Computed values

cation-deficient wurtzite Al0.75Sc0.25N with 2.08% of cation sites vacant to compensate Ge on 6.25% of cation sites, no applied stress, one SQS realization with cell contents Al32Sc12Ge3N48
functional: DFT (LDA)
remark: the same calculation in HSE06 missed its lab check
calculated VBM–CBM gap (counting any defect levels): 2.71 eV

perovskite compound SrTiO3, (001)-oriented film, in-plane lattice constants fixed to those of LaNiO3, space group I4cm
functional: HSE06 on r2SCAN+rVV10 geometries
remark: not checked against measurements
calculated VBM–CBM gap: 3.74 eV

rutile-structured TiO2 with 2 aluminum substituted for titanium and 1 missing oxygen atom per 8 formula units, (101) epilayer commensurately strained on SnO2, most stable atomic arrangement identified, sp. gr. P1
functional: HSE06 on r2SCAN+rVV10 geometries
remark: not checked against measurements
calculated VBM–CBM gap: 3.83 eV

the 180° domain wall on (21-30) in wurtzite AlN, an IDB* with a kink every 2½ cells, whose step moves those kinks, at +4% biaxial strain across the polar axis
functional: r2SCAN+rVV10
remark: not checked against measurements; small changes of the gap are unreliable
calculated VBM–CBM gap (of a single domain, on the supercell's k-mesh): 4.06 eV
calculated VBM–CBM gap (with the walls, on the supercell's k-mesh): 3.96 eV
valence band maximum relative to that of a single domain: 0.07 eV
conduction band offset relative to a single domain: -0.03 eV

tetragonal (P42/nmc) Hf0.5Zr0.5O2 with Si on 6.25% of the cation sites and uncompensated vacancies on 3.12% of the O sites, stress-free, one quasi-random Hf15Zr15Si2O62 cell
functional: DFT-HSE06
remark: not checked against measurements; the tetragonal cell is distorted, and is tetragonal only on average
calculated VBM–CBM gap (counting any defect levels): 1.79 eV

anatase polymorph of TiO2 doped substitutionally with 1 La (for Ti) and interstitially with 1 H per 8 formula units, lowest-energy configuration found, zero stress, space group P1
functional: DD-PBE0 on r2SCAN+rVV10 geometries
remark: not checked against measurements
calculated VBM–CBM gap: 4.00 eV

layered hexagonal AlN doped with 20.8 cat% B, held flat, no applied stress, one SQS realization with cell contents Al38B10N48
functional: r2SCAN+rVV10
remark: the same calculation in HSE06 missed its lab check
calculated VBM–CBM gap (counting any defect levels): 3.76 eV

perovskite SrTiO3 with 3 Ba for Sr in 4 formula units, lowest arrangement found, (001) film clamped to the lattice of SrVO3, space group P4mm
functional: DD-PBE0 on r2SCAN+rVV10 geometries
remark: not checked against measurements; functionals give different forms of the perovskite cell; for one orientation of the dopants
calculated VBM–CBM gap: 3.53 eV

P42/nmc tetragonal ZrO2, Nd on 6.25% of cation sites, compensating O vacancies on 1.56% of O sites, no applied stress, one SQS realization with cell contents Zr30Nd2O63
functional: r2SCAN+rVV10
remark: not checked against measurements; 4f levels left out
calculated VBM–CBM gap (counting any defect levels): 4.46 eV

lutetium and niobium co-doped HfO2, monoclinic P21/c polymorph, 12.5% and 12.5% of cation sites respectively, no applied stress, one SQS realization with cell contents Hf24Lu4Nb4O64
functional: DFT-PBEsol
remark: not checked against measurements
calculated VBM–CBM gap (counting any defect levels): 2.79 eV

layered hexagonal Al0.75Sc0.25N doped with 16.7 cat% Ga, held flat, epitaxially strained to the (0001) plane of the wurtzite phase at -1% biaxial strain, single Al28Sc12Ga8N48 SQS
functional: HSE06 on r2SCAN+rVV10 geometries
remark: this method missed its lab check
calculated VBM–CBM gap (counting any defect levels): 3.07 eV

rutile TiO2 with 1 Al for Ti and 1 Ta for Ti in 8 formula units, lowest arrangement found, stress-free, space group Cm
functional: DD-PBE0 on r2SCAN+rVV10 geometries
remark: not checked against measurements
calculated VBM–CBM gap: 3.33 eV

periodic (111) heterostructure of alternating SrTiO3 and CaZrO3 perovskite layers, 1 then 1 cation planes per repeat, zero-stress cell, Pc (No. 7)
functional: DD-PBE0 on r2SCAN+rVV10 geometries
remark: not checked against measurements
calculated VBM–CBM gap: 4.67 eV

orthorhombic Pca2_1 Hf0.5Zr0.5O2 with Al and Ce on 12.5% and 6.25% of the cation sites and compensating V_O on 3.12% of the O sites, zero stress, single Hf13Zr13Al4Ce2O62 SQS, homogeneous polarization switching via Pbcm, O ions crossing the cation planes
functional: HSE06 on r2SCAN+rVV10 geometries
calculated VBM–CBM gap (at the transition state): 3.03 eV

zinc blende AlN co-doped with 8.33% Ca and 8.33% Hf on the cation sites, no applied stress, one SQS realization with cell contents Al40Ca4Hf4N48
functional: HSE06 on r2SCAN+rVV10 geometries
remark: this method missed its lab check
calculated VBM–CBM gap (counting any defect levels): 3.11 eV

monoclinic P21/c Hf0.5Zr0.5O2 with 6.25% Sc substitution on the cation sublattice and, on the O sublattice, 1.56% charge-compensating plus 1.56% uncompensated vacancies, no applied stress, one SQS realization with cell contents Hf15Zr15Sc2O62
functional: DFT (LDA)
remark: not checked against measurements
calculated VBM–CBM gap (counting any defect levels): 1.29 eV

non-polar orthorhombic (Pbcn) Hf0.5Zr0.5O2 with Y on 6.25% of the cation sites and F on 3.12% of the anion sites, stress-free, one quasi-random Hf15Zr15Y2O62F2 cell
functional: HSE06 on r2SCAN+rVV10 geometries
remark: not checked against measurements
calculated VBM–CBM gap (counting any defect levels): 6.25 eV

Y/Sb co-substituted rutile TiO2 (1 Y and 1 Sb per 8 f.u., each replacing one Ti), lowest-energy configuration found, relaxed to zero stress, space group C2/m
functional: DD-PBE0 on r2SCAN+rVV10 geometries
remark: not checked against measurements
calculated VBM–CBM gap: 3.65 eV

P42/nmc tetragonal Hf0.5Zr0.5O2 containing 3.12% indium and 3.12% tantalum on the metal sites, no applied stress, one SQS realization with cell contents Hf15Zr15InTaO64
functional: DFT-HSE06
remark: not checked against measurements
calculated VBM–CBM gap (counting any defect levels): 5.64 eV

vacancy-compensated layered hexagonal Al0.67Sc0.33N (buckling fixed at zero, 12.5 cation% Zn, 4.17% of N sites vacant), no applied stress, one SQS realization with cell contents Al26Sc16Zn6N46
functional: DFT-r2SCAN
remark: the same calculation in HSE06 missed its lab check
calculated VBM–CBM gap (counting any defect levels): 0.90 eV

wurtzite Al0.75Sc0.25N with 8.33% of the anions replaced by P, no applied stress, one SQS realization with cell contents Al36Sc12P4N44
functional: DFT-HSE06
remark: this method missed its lab check
calculated VBM–CBM gap (counting any defect levels): 2.82 eV

SrTiO3 in the perovskite structure with 1 La and 1 Al substituting for Sr and Ti, respectively, per 4 f.u., (110) epilayer commensurately strained on SrRuO3, most stable atomic arrangement identified, sp. gr. P1
functional: r2SCAN+rVV10
remark: not checked against measurements; for one orientation of the dopants; its symmetry isn't settled
calculated VBM–CBM gap: 2.33 eV

Al0.75Sc0.25N, layered hexagonal, buckling suppressed by constraint, cation-site dopants Zn (2.08%) and Si (2.08%), no applied stress, one SQS realization with cell contents Al34Sc12SiZnN48
functional: HSE06 on r2SCAN+rVV10 geometries
remark: this method missed its lab check
calculated VBM–CBM gap (counting any defect levels): 3.17 eV

perovskite SrTiO3 with 1 Ba for Sr in 4 formula units, (110) film clamped to the lattice of SrRuO3, space group Pm
functional: DD-PBE0 on r2SCAN+rVV10 geometries
remark: not checked against measurements; functionals give different space groups; for one orientation of the dopants
calculated VBM–CBM gap: 3.40 eV

Ga-doped rutile TiO2 (3 Ga on Ti sites and 1 on interstitial sites per 12 f.u.), lowest-energy configuration found, zero stress, space group P1
functional: r2SCAN+rVV10
remark: not checked against measurements; the rutile cell can't hold a distortion that may lower it
calculated VBM–CBM gap: 2.49 eV

layered hexagonal Al0.75Sc0.25N doped with 16.7 cat% Y, held flat, epitaxially strained to the (0001) plane of the wurtzite phase at -2% biaxial strain, single Al28Sc12Y8N48 SQS
functional: DFT-r2SCAN
remark: the same calculation in HSE06 missed its lab check
calculated VBM–CBM gap (counting any defect levels): 1.86 eV

polar orthorhombic (Pca21) ZrO2 with Sc on 6.25% of the cation sites and compensating vacancies on 1.56% of the O sites, clamped to the polar phase's (001) plane at +3% biaxial strain, in its own lowest orientation, one quasi-random Zr30Sc2O63 cell
functional: HSE06 on r2SCAN+rVV10 geometries
remark: not checked against measurements
calculated VBM–CBM gap (counting any defect levels): 5.00 eV

cubic (B1) AlN with 4.17% cation-site Be and 4.17% anion-site O substitution, no applied stress, one SQS realization with cell contents Al46Be2N46O2
functional: HSE06 on r2SCAN+rVV10 geometries
remark: this method missed its lab check
calculated VBM–CBM gap (counting any defect levels): 6.12 eV

rutile-type TiO2–GeO2 superlattice with (100) interfaces, layers alternately 3 and 3 cation planes thick, unstressed cell, SG P2/m
functional: HSE06 on r2SCAN+rVV10 geometries
remark: not checked against measurements
calculated VBM–CBM gap: 3.31 eV

antipolar orthorhombic (Pbca) HfO2 doped with 18.8 cat.% Fe, charge-compensated by oxygen vacancies on 4.69% of the O sites, no applied stress, one SQS realization with cell contents Hf26Fe6O61
functional: HSE06 on r2SCAN+rVV10 geometries
remark: not checked against measurements
calculated VBM–CBM gap (counting any defect levels): 3.38 eV

layered hexagonal Al0.75Sc0.25N doped with 4.17 cat% B, held flat, no applied stress, one SQS realization with cell contents Al34Sc12B2N48
functional: HSE06 on r2SCAN+rVV10 geometries
remark: this method missed its lab check
calculated VBM–CBM gap (counting any defect levels): 2.83 eV

AbA CaC AcA-stacked WSe2/MoSe2/WSe2 heterotrilayer (bottom layer first), atomic planes listed from the bottom, A/B/C for anions, layers strained to share one in-plane unit cell
functional: rev-vdW-DF2
remark: not checked against measurements
calculated VBM–CBM gap: 1.07 eV